First-principles data

Crystal & Symmetry & Case & Functional & Remark & Result \\
\hline
zinc blende indium mononitride & - & uniaxial [110] strain of +1% & DFT-PBEsol & - & total energy per atom referenced to zero strain 0.601 meV per atom; applied uniaxial stress (σ > 0 for tension) 1.403 GPa \\
rhombohedral CsO₃RbSn₂ & R3̄m & (101̄0) plane strained biaxially by -0.8% & PET-OMAD-S (machine-learned potential) & - & total energy per atom referenced to zero strain 0.589 meV per atom; average in-plane normal stress (+ tensile, − compressive) -0.467 GPa \\
tetragonal GeSi₇ & P4̄m2 & uniaxial [001] strain of -4.5% & r2SCAN+rVV10 & - & total energy per atom referenced to zero strain 16.22 meV per atom; applied uniaxial stress (σ > 0 for tension) -5.480 GPa \\
ilmenite-type magnesium metagermanate & R3̄ & (101̄0) plane strained biaxially by +3% & DFT-PBEsol & - & total energy per atom referenced to zero strain 17.20 meV per atom; average in-plane normal stress (+ tensile, − compressive) 8.949 GPa \\
rhombohedral barium titanium oxide & R3m & +1.5% strain along [112̄0], no Poisson relaxation & vdW-DF3-opt2 & - & total energy per atom referenced to zero strain 2.126 meV per atom; applied uniaxial stress (σ > 0 for tension) 3.632 GPa \\
rutile-type zirconium oxide & - & (001) plane strained biaxially by +2% & MS-PBEl & - & total energy per atom referenced to zero strain 9.746 meV per atom; average in-plane normal stress (+ tensile, − compressive) 6.104 GPa \\
C40 CrSi2 & P6222 & +1.5% uniaxial strain along [11-20] & DFT-r2SCAN & - & total energy per atom referenced to zero strain 3.280 meV per atom; applied uniaxial stress (σ > 0 for tension) 5.955 GPa \\
tetragonal AgTiZr & I4mm & uniaxial [100] strain of -1% & EAM (force field) & - & total energy per atom referenced to zero strain 0.379 meV per atom; applied uniaxial stress (σ > 0 for tension) -0.632 GPa \\
Cs2NaInI4 & P2/m & +3% biaxial strain in the (001) plane, other dimensions held & DFT-r2SCAN & - & total energy per atom referenced to zero strain 6.472 meV per atom; average in-plane normal stress (+ tensile, − compressive) 0.675 GPa \\
stannite CZGeSe & - & sheared by +1.8% between the [001] and [100] axes & DFT-PBEsol & - & total energy per atom referenced to zero strain 0.870 meV per atom; shear component of the stress tensor 0.723 GPa \\
orthorhombic AlCo₃W₂ & Cmmm & (001) plane strained biaxially by -2.4% & EAM (force field) & doubtful: it relaxed to a cell whose proportions differ from the given one's by over 8% & total energy per atom referenced to zero strain 7.834 meV per atom; average in-plane normal stress (+ tensile, − compressive) -3.785 GPa \\
tetragonal O₄SnTi & I4̄m2 & under biaxial strain of +4.5% in the (001) plane, other dimensions fixed & DFT-r2SCAN & - & total energy per atom referenced to zero strain 58.55 meV per atom; average in-plane normal stress (+ tensile, − compressive) 14.84 GPa \\
Ba3Sr4O7 & Immm & -3.6% uniaxial strain along [001] & DFT-PBEsol & - & total energy per atom referenced to zero strain 9.086 meV per atom; applied uniaxial stress (σ > 0 for tension) -4.392 GPa \\
monoclinic SSe₂TeZr₂ & Pm & uniaxial [001] strain of +0.8% & r2SCAN+D3(BJ) & - & total energy per atom referenced to zero strain 0.530 meV per atom; applied uniaxial stress (σ > 0 for tension) 0.805 GPa \\
tetragonal CdMg₄S₄Se & I4̄m2 & under biaxial strain of -4.5% in the (110) plane, other dimensions fixed & optB86b-vdW & - & total energy per atom referenced to zero strain 39.80 meV per atom; average in-plane normal stress (+ tensile, − compressive) -6.353 GPa \\
trigonal Si₃Sn & P3m1 & (0001) plane strained biaxially by -0.75% & DFT-PBEsol & - & total energy per atom referenced to zero strain 1.552 meV per atom; average in-plane normal stress (+ tensile, − compressive) -1.328 GPa \\